Computed values

rhenium diffusion along the Σ5 (210)[001] symmetric tilt grain boundary in fcc rhodium | PBEsol (remark: the same calculation in r2SCAN missed its lab check) | relative energy of substitutional Re, referenced to the most stable Re state there 0.00 eV | energy of the Re–vacancy pair on the Rh lattice sites above the Re ground-state configuration there 1.17 eV | ΔE of the Re interstitial or interstitialcy vs. the most stable Re configuration there 1.27 eV